Calculations on a bilayer with PdSe$_{2}$ on top of MoTeS with r²SCAN+rVV10 yield an E$_{bind}$ of 16.3 meV/Å^2, an interface spacing of 3.21 Å and an interfacial dipole of -0.101 eV.
With r²SCAN+rVV10, we obtain for tetragonal TiH$_{2}$(101)/monoclinic BiVO$_{4}$(11$\bar{1}$) (remark: this method failed a lab check: work of separation) a W$_{sep}$ of 0.852 J/m^2.
Calculations on the Ru(11$\bar{2}$0)/Bi$_{2}$Te$_{3}$ monolayer junction with r²SCAN+rVV10 (remark: the sheet didn't stay whole) yield an unrelaxed work of adhesion of 3.80 J/m^2, an interfacial separation d$_{int}$ of 1.67 Å, a contact work function of 4.47 eV and a vacuum level shift on adding the 2D layer of 0.0567 eV.
With r²SCAN+D4, we obtain for orthorhombic Bi$_{2}$SeS$_{2}$ in #62 a volume per atom of 26.9 Å³/atom.
With HSE06 + SOC, we obtain for the Ga0.8125Al0.1875N/In0.25Al0.3125Ga0.4375N heterojunction, (10$\bar{1}$0) orientation, at the in-plane lattice constant of Ga0.8125Al0.1875N a conduction band offset of In0.25Al0.3125Ga0.4375N with respect to Ga0.8125Al0.1875N of -0.497 eV, a theoretical bandgap of Ga0.8125Al0.1875N of 3.62 eV and a theoretical bandgap of In$_{0.25}$Al$_{0.3125}$Ga$_{0.4375}$N of 3.04 eV.
Calculations on cubic DyH$_{2}$(111)/cubic ZrO$_{2}$(111) with r²SCAN+rVV10 yield a shortest film–substrate distance of 2.20 Å and an interfacial dipole of -0.537 eV.
Calculations on Zr$_{3}$Ti deposited on HfO$_{2}$ with r²SCAN (remark: a learned potential made the glass; this method failed a lab check: effective work function on HfO₂) yield an EWF of 3.56 eV.
Calculations on cubic YPd$_{3}$(110)/cubic ZnSe(110) with r²SCAN+rVV10 yield a shortest film–substrate distance of 2.52 Å and an interfacial dipole of -0.965 eV.